Simulation summary

We ran TASK on a V_O–2H complex near the o-Hf$_{0.5}$Zr$_{0.5}$O$_2$(100)/a-Al$_2$O$_3$ interface (d$_{int}$ = 0.0 Å (in a-Al$_2$O$_3$, from interface #1)) (remark: one site in one model; shallow levels aren't counted; the passivant doesn't stay bonded at the defect; a nearby site is lower; a lower state of another sort isn't counted; its depth differs with its charge) and found that its stable charge state with the Fermi level at the VBM of orthorhombic Hf$_{0.5}$Zr$_{0.5}$O$_2$ is 4 e and its lowest-formation-energy charge state at the CBM of orthorhombic Hf$_{0.5}$Zr$_{0.5}$O$_2$ is -2 e. We ran HSE06 on V_O near the orthorhombic Hf$_{0.5}$Zr$_{0.5}$O$_2$(100)/amorphous SiO$_2$ interface (d$_{int}$ = 0.6 Å (in a-SiO$_2$, from interface #1)) (remark: one site in one model; shallow levels aren't counted; includes a wider rearrangement of the stack) and found that its stable charge state with the Fermi level at the VBM of orthorhombic Hf$_{0.5}$Zr$_{0.5}$O$_2$ is 2 e.